DFT results

MoZrSe₃Te (P3m1, No. 156), ε_biax = +0.5% in the (0001) plane by rVV10 (remark: without LO-TO splitting) -> highest zone-center phonon frequency 303 cm⁻¹
AlAu₂Y₂ (Cmmm, No. 65) by rev-vdW-DF2 -> density of states within about 0.2 eV of the Fermi level 0.640 states/eV per atom
SnPb₂F₈ (C2/m, No. 12) by r²SCAN (remark: without LO-TO splitting) -> highest zone-center phonon frequency 585 cm⁻¹
Hf2TiS4Se2 (P3m1), on the lattice of Hf2SnS4Se2 by HSE06+D3(BJ) -> calculated band gap 1.02 eV
ZnFe₂Ti₃ (P4/mmm, No. 123) by BLYP -> density of states within about 0.4 eV of the Fermi level 0.671 states/eV per atom
Ag₂MgSbS₄ (I4̄2m, No. 121), lattice parameters set to MgCu₂SbS₄ values by r²SCAN -> calculated band gap 0.00 eV
WSiGe (P3₂12, No. 153) by PET-OMat-S (machine-learned potential) -> bulk modulus 188 GPa
scheelite SrWO4 (I41/a), +1.6% uniaxial strain along [110], other dimensions held by GGA-PBEsol -> energy relative to the unstrained cell 1.462 meV/atom, uniaxial stress, positive in tension 1.967 GPa